Relaxed structures from a DFT study of a C vacancy near the interface of SiO2 on the polar faces of 4H-SiC (model 3)

They can include metastable forms and reference structures, such as a clean host or a free molecule. Learned potentials proposed many of the starting structures, and made any amorphous part.

A periodic cell (C90H8O62Si119, charge -1, net moment 1 μB), relaxed in r2SCAN:
279
Lattice="11.0972 0 0 -0.4268 11.089 0 -0.2774 0.1456 26.3739" pbc="T T T"
C 4.131 4.505 0.615
C 3.282 7.481 0.575
C 5.484 9.701 0.609
C 5.007 1.557 0.72
C 7.137 3.773 0.743
C 0.058 0.073 0.753
C 1.951 2.21 0.758
C 10.094 3.006 0.752
C 1.147 5.228 0.75
C 9.289 5.997 0.804
C 6.321 6.74 0.758
C 0.344 8.188 0.802
C 8.533 9.042 0.763
C 2.414 10.43 0.833
Si 7.256 10.511 1.022
Si 3.712 2.774 1.249
Si 9.756 1.24 1.35
Si 0.705 3.502 1.342
Si 8.841 4.265 1.347
Si 5.857 5.008 1.318
Si 2.868 5.75 1.261
Si 8.027 7.273 1.345
Si 5.033 8.001 1.27
Si 4.193 10.904 1.26
Si 6.733 1.997 1.391
Si -0.106 6.477 1.368
Si 2.04 8.673 1.355
Si 10.233 9.475 1.398
Si 1.632 0.565 1.617
C 7.19 10.242 3.14
C 3.724 2.793 3.179
C 0.749 3.53 3.239
C 8.858 4.273 3.239
C 5.859 5.021 3.207
C 2.891 5.759 3.178
C 8.02 7.257 3.229
C 5.019 7.986 3.176
C 4.177 10.92 3.19
C 9.751 1.321 3.261
C 6.717 2.072 3.268
C -0.094 6.488 3.256
C 2.049 8.694 3.253
C 10.182 9.463 3.28
C 1.622 0.575 3.412
Si 6.325 0.319 3.825
Si 5.434 3.298 3.837
Si 2.461 4.033 3.829
Si 7.578 5.519 3.839
Si 4.592 6.262 3.82
Si 6.741 8.519 3.781
Si 3.753 9.206 3.844
Si 3.356 1.074 3.881
Si 0.325 1.826 3.923
Si 8.442 2.544 3.86
Si 10.568 4.767 3.867
Si 1.616 6.975 3.862
Si 9.729 7.734 3.869
Si 0.772 9.916 3.935
Si 8.865 10.686 3.853
C 6.307 0.32 5.74
C 5.44 3.294 5.74
C 2.466 4.032 5.74
C 7.58 5.509 5.74
C 4.591 6.253 5.727
C 6.728 8.471 5.714
C 3.337 1.074 5.776
C 0.335 1.818 5.805
C 8.442 2.544 5.758
C 10.577 4.768 5.765
C 1.616 6.98 5.763
C 9.726 7.725 5.768
C 3.744 9.204 5.75
C 0.767 9.93 5.817
C 8.873 10.675 5.765
Si 6.724 2.049 6.348
Si 1.621 0.58 6.407
Si 9.72 1.31 6.383
Si 3.744 2.803 6.373
Si 0.764 3.544 6.392
Si 8.866 4.275 6.362
Si 5.867 5.019 6.351
Si 2.894 5.753 6.371
Si -0.091 6.495 6.385
Si 8.008 7.239 6.352
Si 5.026 7.973 6.354
Si 2.048 8.699 6.402
Si 10.147 9.446 6.405
Si 7.162 10.179 6.361
Si 4.182 10.922 6.377
C 6.722 2.042 8.239
C 8.874 4.275 8.248
C 5.866 5.013 8.243
C 8.016 7.232 8.249
C 1.611 0.577 8.306
C 9.721 1.304 8.267
C 3.735 2.796 8.261
C 0.766 3.539 8.285
C 2.887 5.75 8.27
C -0.086 6.501 8.283
C 5.017 7.961 8.256
C 2.041 8.7 8.3
C 10.15 9.444 8.305
C 7.161 10.166 8.26
C 4.167 10.916 8.268
Si 7.157 3.777 8.838
Si 10.993 0.081 8.932
Si 8.011 0.805 8.864
Si 5.006 1.559 8.875
Si 2.043 2.306 8.924
Si 10.149 3.027 8.879
Si 4.156 4.513 8.89
Si 1.184 5.265 8.915
Si 9.301 6.007 8.88
Si 6.312 6.74 8.867
Si 3.313 7.464 8.918
Si 0.334 8.221 8.944
Si 8.446 8.941 8.917
Si 5.45 9.682 8.883
Si 2.463 10.425 8.919
C 8.003 0.79 10.742
C 7.161 3.774 10.706
C -0.112 0.085 10.849
C 4.995 1.554 10.765
C 2.045 2.308 10.837
C 10.149 3.013 10.762
C 4.146 4.51 10.789
C 1.176 5.263 10.82
C 9.318 6.005 10.771
C 6.319 6.736 10.751
C 3.301 7.454 10.835
C 8.456 8.926 10.838
C 5.444 9.671 10.774
C 2.457 10.426 10.818
C 0.338 8.23 10.872
Si 6.722 2.041 11.291
Si 8.879 4.267 11.313
Si 5.875 5.006 11.31
Si 1.608 0.578 11.445
Si 9.667 1.312 11.431
Si 0.739 3.536 11.418
Si 8.024 7.18 11.438
Si 5.024 7.94 11.392
Si 7.155 10.158 11.391
Si 4.173 10.91 11.397
Si 3.761 2.798 11.474
Si 2.871 5.723 11.476
Si -0.087 6.499 11.468
Si 2.051 8.716 11.495
Si 10.149 9.457 11.517
C 6.715 2.016 13.104
C 8.903 4.274 13.136
C 5.857 5.006 13.129
C 1.607 0.607 13.33
C 0.708 3.537 13.303
C 5.028 7.902 13.269
C 7.139 10.128 13.27
C 4.191 10.901 13.285
C 9.613 1.319 13.362
C 2.863 5.696 13.44
C -0.064 6.505 13.395
C 8.028 7.13 13.368
C 2.08 8.741 13.436
C 3.792 2.799 13.463
C 10.153 9.479 13.483
Si 6.323 0.351 13.781
Si 0.24 1.812 13.849
Si 6.739 8.37 13.849
Si 3.361 1.039 13.93
Si 8.284 2.674 13.867
Si 5.648 3.321 13.899
Si 10.509 4.776 13.893
Si 7.536 5.287 13.887
Si 4.63 6.159 13.861
Si 1.649 7.015 14.042
Si 9.714 7.703 14.023
Si 3.854 9.178 13.972
Si 8.778 10.678 14.004
Si 2.388 3.933 14.05
Si 0.803 10.01 14.07
C 7.165 3.75 15.117
O 6.444 0.562 15.401
O 0.099 1.873 15.464
O 10.193 4.824 15.524
O 4.84 5.957 15.473
H 9.698 7.671 15.506
O 6.701 8.255 15.476
O 3.42 0.841 15.555
O 4.223 9.146 15.609
O 8.456 10.679 15.641
O 2.052 3.651 15.688
O 1.772 7.213 15.682
O 0.995 10.256 15.719
H 7.172 3.743 16.203
Si 1.02 2.654 16.531
Si 5.545 8.738 16.503
Si 7.107 11.1 16.461
Si 2.388 0.166 16.604
Si 10.497 4.873 17.109
Si 4.696 6.036 17.068
Si 1.85 6.752 17.231
O 6.296 9.945 17.288
O 1.711 1.454 17.35
O 7.917 1.192 17.473
O 0.003 3.427 17.523
O 0.568 5.875 17.487
O 3.163 5.865 17.491
O 5.21 7.518 17.514
O 5.48 4.815 17.755
O 2.686 10.494 17.815
O 9.306 5.462 18.04
O 1.809 7.828 18.434
Si 7.602 1.653 18.97
O 7.021 3.161 18.995
Si 5.684 4.053 19.166
Si 2.57 10.472 19.432
Si 9.614 6.2 19.482
O 10.494 7.583 19.467
O 4.436 3.107 19.579
O 6.526 0.663 19.682
Si 0.899 8.158 19.75
O 8.996 1.603 19.788
O 3.843 9.569 19.893
O 1.155 9.769 19.876
O 3.042 0.881 20.059
O 8.163 6.581 20.064
O 10.424 5.08 20.349
O 5.9 5.183 20.291
O 5.891 7.82 20.531
Si 3.821 2.133 20.738
Si 6.732 6.468 20.803
Si 4.785 8.898 21.03
O 1.363 7.533 21.178
Si 6.27 0.585 21.299
Si 9.066 1.613 21.402
O 5.002 1.514 21.654
O 2.886 3.006 21.715
O 5.599 10.13 21.713
Si 10.379 4.439 21.837
O 10.062 0.47 21.943
O 9.541 3.065 21.884
O 7.574 1.271 21.966
O 3.805 8.106 22.027
O 2.877 5.643 22.064
Si 2.495 7.205 22.296
O 7.007 6.194 22.375
O 0.727 4.195 22.488
Si 2.336 4.222 22.625
O 9.582 5.512 22.721
O 8.915 9.379 23.234
Si 8.174 5.808 23.421
Si 9.488 10.894 23.412
O 2.03 7.47 23.857
O -0.164 11.075 24.118
O 2.777 4.127 24.191
O 8.848 0.586 24.309
O 8.461 7.072 24.349
O 7.816 4.599 24.402
Si 8.102 8.62 24.426
O 5.655 11.13 24.431
O 6.5 8.724 24.534
O 3.945 9.002 24.617
O 5.324 3.984 24.666
O 4.131 6.329 24.75
Si 3.187 7.639 25.049
O 7.212 2.2 25.086
Si 3.975 4.749 25.122
Si 5.304 9.699 25.129
Si 7.464 0.613 25.188
Si 6.797 3.715 25.291
Si 0.812 0.424 25.569
O 1.355 2.002 25.706
O 8.763 9.211 25.761
O 1.744 10.583 25.776
H 4.779 1.69 25.998
H 9.835 3.161 26.028
H 0.815 5.369 26.025
H 6.076 6.874 26.037
H 9.049 6.145 26.088
H 0.055 8.348 26.079

A periodic cell (C90H8O62Si119), relaxed in r2SCAN:
279
Lattice="11.0972 0 0 -0.4268 11.089 0 -0.2774 0.1456 26.3739" pbc="T T T"
C 8.31 1.54 0.296
C 7.148 3.889 0.614
C 4.106 4.524 0.585
C 3.302 7.533 0.601
C 5.028 1.576 0.652
C 1.822 2.196 0.72
C 1.142 5.22 0.735
C 6.304 6.746 0.748
C 5.623 9.727 0.708
C -0.417 11.053 0.738
C 9.342 5.955 0.78
C 0.392 8.147 0.795
C 8.566 8.832 0.818
C 2.425 10.445 0.827
Si 6.752 2.165 1.219
Si 3.652 2.778 1.198
Si 0.546 3.53 1.327
Si 8.966 4.243 1.319
Si 5.838 5.032 1.278
Si 2.856 5.759 1.257
Si 8.037 7.135 1.327
Si 5.05 7.995 1.309
Si 4.226 10.927 1.268
Si 9.477 0.683 1.373
Si -0.082 6.458 1.372
Si 2.058 8.684 1.383
Si 10.256 9.352 1.413
Si 7.354 10.069 1.525
Si 1.574 0.543 1.603
C 6.737 2.002 3.13
C 3.7 2.753 3.132
C 9.69 1.223 3.206
C 0.714 3.483 3.222
C 8.859 4.212 3.211
C 5.851 4.969 3.172
C 2.87 5.723 3.168
C 8.014 7.181 3.225
C 5.007 7.931 3.203
C 4.167 10.888 3.184
C -0.099 6.444 3.256
C 2.039 8.665 3.266
C 10.167 9.395 3.293
C 1.593 0.53 3.394
C 7.156 10.086 3.358
Si 6.302 0.278 3.835
Si 8.431 2.482 3.817
Si 5.427 3.236 3.778
Si 2.436 3.988 3.804
Si 7.571 5.446 3.825
Si 4.572 6.2 3.821
Si 3.328 1.039 3.864
Si 0.281 1.772 3.883
Si 10.558 4.723 3.874
Si 1.606 6.938 3.872
Si 9.717 7.666 3.888
Si 6.712 8.376 3.892
Si 3.744 9.165 3.861
Si 0.759 9.873 3.946
Si 8.867 10.606 3.932
C 6.297 0.281 5.735
C 8.429 2.49 5.723
C 5.436 3.234 5.691
C 2.45 3.983 5.716
C 7.571 5.45 5.727
C 4.577 6.197 5.721
C 3.318 1.029 5.755
C 0.305 1.768 5.771
C 10.564 4.724 5.761
C 1.605 6.937 5.764
C 9.711 7.672 5.779
C 6.713 8.385 5.775
C 3.739 9.159 5.757
C 0.754 9.884 5.819
C 8.87 10.617 5.803
Si 6.717 2.006 6.342
Si 5.858 4.962 6.337
Si 1.601 0.539 6.398
Si 9.705 1.265 6.388
Si 3.733 2.757 6.352
Si 0.749 3.494 6.379
Si 8.856 4.22 6.356
Si 2.879 5.702 6.37
Si -0.1 6.447 6.396
Si 8.003 7.169 6.383
Si 5.004 7.911 6.382
Si 2.038 8.655 6.411
Si 10.142 9.389 6.43
Si 7.146 10.121 6.379
Si 4.166 10.882 6.377
C 6.715 2.005 8.227
C 3.728 2.757 8.24
C 8.866 4.23 8.239
C 5.856 4.967 8.229
C 1.598 0.54 8.294
C 9.71 1.266 8.263
C 0.756 3.496 8.271
C 2.876 5.707 8.264
C -0.094 6.458 8.285
C 8.01 7.18 8.263
C 4.999 7.914 8.268
C 2.03 8.659 8.301
C 10.142 9.399 8.315
C 7.147 10.122 8.265
C 4.156 10.878 8.261
Si 7.15 3.738 8.836
Si 8 0.767 8.864
Si 4.997 1.523 8.868
Si 2.035 2.268 8.916
Si 10.141 2.988 8.878
Si 4.147 4.473 8.885
Si 1.176 5.221 8.915
Si 9.296 5.96 8.89
Si 6.301 6.693 8.873
Si 3.298 7.421 8.928
Si 8.437 8.897 8.928
Si 5.435 9.641 8.889
Si 2.451 10.388 8.917
Si 10.556 11.131 8.934
Si 0.326 8.179 8.955
C 7.995 0.758 10.737
C 7.155 3.744 10.701
C 4.987 1.524 10.754
C 2.038 2.276 10.826
C 10.142 2.981 10.758
C 4.139 4.478 10.781
C 1.17 5.229 10.816
C 9.312 5.97 10.775
C 6.31 6.701 10.752
C 3.291 7.42 10.838
C 8.448 8.892 10.841
C 5.433 9.638 10.773
C 2.446 10.395 10.812
C 10.549 11.142 10.845
C 0.331 8.197 10.873
Si 6.714 2.011 11.285
Si 8.873 4.234 11.318
Si 5.867 4.973 11.313
Si 1.599 0.549 11.444
Si 9.659 1.282 11.43
Si 0.733 3.504 11.416
Si 8.016 7.146 11.444
Si 5.016 7.908 11.397
Si 7.146 10.127 11.391
Si 4.162 10.881 11.392
Si 3.754 2.769 11.468
Si 2.866 5.69 11.48
Si -0.091 6.466 11.471
Si 2.043 8.687 11.499
Si 10.143 9.426 11.522
C 6.709 1.994 13.095
C 8.9 4.248 13.141
C 5.849 4.982 13.13
C 1.599 0.585 13.328
C 0.703 3.513 13.296
C 5.022 7.879 13.271
C 7.133 10.106 13.264
C 4.182 10.88 13.275
C 9.606 1.294 13.355
C 3.785 2.779 13.449
C 2.86 5.672 13.443
C -0.067 6.483 13.39
C 8.021 7.105 13.374
C 2.075 8.718 13.436
C 10.15 9.455 13.487
Si 6.315 0.329 13.77
Si 0.232 1.791 13.848
Si 3.354 1.023 13.919
Si 8.277 2.648 13.866
Si 5.64 3.295 13.896
Si 10.509 4.756 13.892
Si 7.529 5.26 13.89
Si 4.628 6.138 13.87
Si 6.734 8.35 13.853
Si 2.382 3.911 14.048
Si 1.646 6.992 14.044
Si 9.71 7.678 14.025
Si 3.848 9.161 13.969
Si 8.772 10.656 14.001
Si 0.803 9.99 14.078
C 7.156 3.722 15.116
O 6.43 0.548 15.386
O 3.418 0.857 15.543
O 0.08 1.867 15.461
O 10.215 4.834 15.523
O 4.853 5.952 15.483
H 9.699 7.646 15.508
O 6.696 8.263 15.48
O 4.218 9.155 15.602
O 8.451 10.675 15.635
O 2.04 3.637 15.683
O 1.771 7.192 15.682
O 1.018 10.244 15.725
H 7.163 3.716 16.201
Si 7.102 11.111 16.447
Si 1.001 2.65 16.529
Si 5.542 8.763 16.502
Si 2.4 0.176 16.6
Si 10.515 4.894 17.109
Si 4.713 6.064 17.079
Si 1.871 6.759 17.239
O 1.694 1.449 17.345
O 6.297 9.966 17.289
O 7.907 1.236 17.423
O -0.01 3.434 17.521
O 0.6 5.871 17.523
O 3.182 5.871 17.501
O 5.197 7.554 17.517
O 5.538 4.896 17.803
O 2.748 10.558 17.815
O 9.322 5.528 18.01
O 1.846 7.869 18.417
Si 7.627 1.7 18.922
O 7.074 3.215 18.996
Si 5.76 4.132 19.206
Si 9.643 6.303 19.429
O 10.531 7.679 19.425
Si 2.604 10.569 19.429
O 6.553 0.712 19.645
O 4.502 3.198 19.616
O 9.038 1.634 19.715
Si 0.934 8.25 19.716
O 1.178 9.863 19.827
O 3.856 9.656 19.924
O 8.197 6.718 19.999
O 3.086 0.977 20.069
O 10.439 5.193 20.32
O 6.019 5.237 20.355
O 5.885 7.89 20.496
Si 3.884 2.216 20.759
Si 6.796 6.588 20.783
Si 4.806 8.97 21.038
O 1.388 7.671 21.173
Si 6.32 0.628 21.258
Si 9.116 1.695 21.32
O 5.073 1.569 21.654
O 5.635 10.191 21.729
O 2.985 3.108 21.759
O 9.485 3.182 21.793
Si 10.391 4.514 21.785
O 10.186 0.625 21.89
O 7.662 1.25 21.914
O 2.82 5.766 22.123
O 3.845 8.193 22.069
Si 2.492 7.346 22.316
O 0.734 4.178 22.401
O 7.145 6.452 22.363
Si 2.328 4.305 22.619
O 9.677 5.593 22.734
O 8.723 9.678 23.247
Si 8.307 6.054 23.405
Si 9.524 11.08 23.352
O 2.032 7.717 23.866
O -0.141 10.991 24.087
O 2.699 4.235 24.211
O 9.051 0.97 24.257
O 8.721 7.328 24.294
O 6.988 2.55 24.385
Si 8.074 8.775 24.422
O 7.83 4.967 24.47
O 6.466 8.652 24.504
O 5.278 4.309 24.559
O 6.046 11.161 24.679
O 4.047 6.491 24.759
O 4.007 9.209 24.752
Si 7.619 1.194 24.957
Si 6.747 3.969 25.106
Si 3.896 4.908 25.099
Si 3.178 7.835 25.068
Si 5.464 9.74 25.223
Si 0.779 0.352 25.55
O 1.276 1.938 25.683
O 8.509 9.463 25.816
O 1.73 10.543 25.779
H 4.728 1.679 25.927
H 0.796 5.377 26.011
H 6.042 6.889 26.026
H 9.095 6.119 26.065
H 0.095 8.309 26.072
H 8.535 2.61 26.325

A periodic cell (C90H8O62Si119), relaxed in r2SCAN:
279
Lattice="11.0972 0 0 -0.4268 11.089 0 -0.2774 0.1456 26.3739" pbc="T T T"
C 4.152 4.496 0.611
C 3.27 7.47 0.571
C 5.432 9.644 0.608
C 5.137 1.538 0.736
C 1.98 2.211 0.747
C 10.14 3.074 0.749
C 7.175 3.837 0.732
C 1.165 5.249 0.746
C 11.064 0.119 0.753
C 9.314 6.02 0.797
C 6.321 6.742 0.759
C 0.341 8.218 0.792
C 8.538 8.982 0.755
C 2.387 10.453 0.821
Si 7.176 10.262 1.044
Si 3.766 2.762 1.252
Si 0.749 3.532 1.346
Si 5.864 5.021 1.321
Si 2.879 5.744 1.265
Si 5.001 7.959 1.278
Si 4.186 10.906 1.268
Si 9.72 1.38 1.383
Si 6.855 2.109 1.405
Si 8.877 4.312 1.351
Si -0.088 6.5 1.367
Si 8.033 7.241 1.355
Si 2.038 8.683 1.352
Si 10.219 9.489 1.398
Si 1.6 0.585 1.616
C 7.183 10.239 3.087
C 3.739 2.79 3.173
C 0.763 3.537 3.238
C 8.872 4.285 3.239
C 5.868 5.021 3.207
C 2.899 5.759 3.177
C -0.084 6.499 3.25
C 8.024 7.255 3.229
C 5.014 7.978 3.176
C 2.051 8.701 3.245
C 4.176 10.92 3.184
C 9.747 1.34 3.263
C 6.746 2.079 3.26
C 10.179 9.469 3.272
C 1.619 0.581 3.406
Si 6.322 0.328 3.812
Si 5.444 3.301 3.84
Si 2.474 4.035 3.834
Si 7.585 5.521 3.849
Si 4.596 6.257 3.831
Si 6.735 8.503 3.782
Si 3.752 9.204 3.848
Si 8.87 10.693 3.842
Si 3.356 1.076 3.881
Si 0.335 1.836 3.929
Si 8.455 2.566 3.886
Si 10.583 4.779 3.872
Si 1.625 6.98 3.865
Si 9.735 7.738 3.872
Si 0.774 9.921 3.934
C 6.315 0.323 5.72
C 5.449 3.294 5.734
C 2.475 4.033 5.737
C 7.587 5.513 5.741
C 4.598 6.254 5.727
C 6.733 8.478 5.702
C 3.748 9.207 5.745
C 8.87 10.681 5.746
C 3.341 1.076 5.769
C 0.338 1.822 5.801
C 8.45 2.555 5.765
C 10.586 4.775 5.763
C 1.623 6.984 5.759
C 9.731 7.729 5.763
C 0.77 9.934 5.81
Si 1.625 0.583 6.409
Si 9.724 1.315 6.387
Si 6.732 2.052 6.352
Si 3.75 2.804 6.375
Si 0.772 3.549 6.396
Si 8.876 4.285 6.372
Si 5.874 5.021 6.356
Si 2.9 5.755 6.376
Si -0.083 6.501 6.389
Si 8.014 7.244 6.355
Si 5.029 7.976 6.356
Si 2.051 8.703 6.405
Si 10.149 9.45 6.403
Si 7.165 10.184 6.361
Si 4.186 10.924 6.374
C 6.728 2.043 8.235
C 8.881 4.28 8.249
C 5.871 5.014 8.24
C 8.02 7.236 8.244
C 1.616 0.58 8.302
C 9.726 1.305 8.262
C 3.741 2.798 8.256
C 0.772 3.542 8.282
C 2.892 5.752 8.267
C -0.081 6.506 8.28
C 5.023 7.964 8.25
C 2.045 8.704 8.295
C 10.153 9.45 8.297
C 7.166 10.169 8.252
C 4.174 10.919 8.26
Si 7.163 3.779 8.839
Si 10.999 0.084 8.934
Si 8.017 0.808 8.865
Si 5.012 1.561 8.877
Si 2.049 2.309 8.926
Si 10.155 3.03 8.881
Si 4.16 4.516 8.892
Si 1.188 5.268 8.917
Si 9.306 6.012 8.883
Si 6.317 6.742 8.867
Si 3.318 7.467 8.918
Si 0.338 8.225 8.945
Si 8.451 8.945 8.918
Si 5.455 9.685 8.883
Si 2.469 10.428 8.918
C 8.008 0.792 10.739
C 7.165 3.775 10.702
C 6.323 6.738 10.746
C -0.107 0.087 10.845
C 5 1.556 10.761
C 2.051 2.311 10.834
C 10.154 3.015 10.759
C 4.15 4.511 10.786
C 1.18 5.265 10.816
C 9.322 6.008 10.768
C 3.305 7.457 10.83
C 8.461 8.929 10.833
C 5.449 9.673 10.769
C 2.463 10.429 10.814
C 0.342 8.233 10.867
Si 6.727 2.042 11.292
Si 8.884 4.269 11.312
Si 5.88 5.008 11.31
Si 1.614 0.581 11.445
Si 9.672 1.314 11.433
Si 0.745 3.538 11.418
Si 8.028 7.183 11.438
Si 5.029 7.943 11.391
Si 7.16 10.16 11.392
Si 4.178 10.912 11.398
Si 3.766 2.8 11.476
Si 2.875 5.725 11.476
Si -0.083 6.502 11.468
Si 2.056 8.719 11.494
Si 10.154 9.46 11.517
C 6.72 2.017 13.103
C 8.907 4.276 13.133
C 5.861 5.008 13.126
C 1.613 0.608 13.327
C 0.713 3.539 13.299
C 5.032 7.904 13.264
C 7.144 10.13 13.268
C 4.196 10.902 13.284
C 9.617 1.32 13.36
C 2.866 5.698 13.434
C -0.061 6.507 13.391
C 8.032 7.133 13.364
C 2.085 8.743 13.432
C 3.797 2.8 13.46
C 10.157 9.48 13.479
Si 6.329 0.353 13.784
Si 0.246 1.814 13.848
Si 6.743 8.371 13.848
Si 3.366 1.04 13.931
Si 8.288 2.676 13.867
Si 5.653 3.323 13.899
Si 10.513 4.776 13.89
Si 7.541 5.289 13.885
Si 4.633 6.162 13.856
Si 2.393 3.935 14.049
Si 1.652 7.017 14.038
Si 9.718 7.705 14.021
Si 3.859 9.178 13.971
Si 8.782 10.679 14.005
Si 0.806 10.012 14.068
C 7.17 3.753 15.115
O 6.452 0.565 15.403
O 0.105 1.874 15.462
O 10.193 4.82 15.519
O 4.837 5.96 15.466
H 9.701 7.673 15.505
O 6.705 8.252 15.474
O 3.425 0.836 15.554
O 4.227 9.144 15.607
O 8.46 10.68 15.64
O 2.058 3.652 15.684
O 1.772 7.216 15.676
O 0.997 10.256 15.715
H 7.176 3.748 16.2
Si 1.028 2.655 16.53
Si 5.548 8.734 16.503
Si 7.111 11.097 16.464
Si 2.39 0.163 16.602
Si 10.496 4.869 17.104
Si 4.69 6.033 17.061
Si 1.845 6.753 17.225
O 1.718 1.453 17.348
O 6.297 9.942 17.286
O 7.923 1.183 17.485
O 0.011 3.428 17.521
O 0.558 5.882 17.48
O 3.157 5.867 17.486
O 5.213 7.511 17.512
O 5.465 4.798 17.735
O 2.68 10.484 17.815
O 9.301 5.447 18.038
O 1.802 7.826 18.432
Si 7.591 1.652 18.974
O 6.997 3.153 18.996
Si 5.659 4.046 19.15
Si 2.559 10.461 19.43
Si 9.605 6.187 19.477
O 10.483 7.57 19.469
O 4.412 3.101 19.572
O 6.525 0.654 19.694
Si 0.888 8.148 19.744
O 8.975 1.625 19.813
O 3.837 9.566 19.901
O 1.146 9.757 19.881
O 3.023 0.87 20.057
O 8.152 6.564 20.062
O 10.415 5.065 20.348
O 5.866 5.189 20.265
O 5.891 7.824 20.555
Si 3.8 2.126 20.727
Si 6.716 6.453 20.787
Si 4.776 8.898 21.039
O 1.353 7.515 21.174
Si 6.25 0.588 21.304
Si 9.029 1.634 21.424
O 4.979 1.513 21.652
O 2.863 2.992 21.712
O 5.579 10.134 21.737
Si 10.378 4.444 21.841
O 9.525 3.076 21.921
O 10.001 0.473 21.977
O 7.539 1.289 21.995
O 3.793 8.102 22.038
O 2.882 5.63 22.062
Si 2.486 7.189 22.284
O 6.99 6.142 22.358
O 0.721 4.198 22.505
Si 2.333 4.212 22.62
O 9.594 5.539 22.718
O 8.892 9.345 23.24
Si 8.165 5.771 23.394
Si 9.438 10.87 23.425
O 2.012 7.433 23.853
O -0.217 11.081 24.128
O 2.793 4.114 24.187
O 8.792 0.508 24.376
O 7.853 4.524 24.354
O 8.377 7.025 24.361
Si 8.067 8.581 24.416
O 6.468 8.733 24.53
O 5.605 11.131 24.496
O 3.89 8.998 24.612
O 5.346 3.975 24.67
O 4.14 6.325 24.755
Si 3.163 7.613 25.038
Si 3.988 4.74 25.111
Si 5.251 9.669 25.119
Si 7.417 0.581 25.237
O 7.208 2.172 25.193
Si 6.819 3.715 25.285
Si 0.765 0.449 25.563
O 1.34 2.015 25.704
O 8.741 9.156 25.757
O 1.69 10.599 25.776
H 4.871 1.682 26.013
H 9.878 3.211 26.025
H 0.834 5.382 26.02
H 6.073 6.869 26.038
H 9.062 6.162 26.081
H 0.055 8.371 26.07
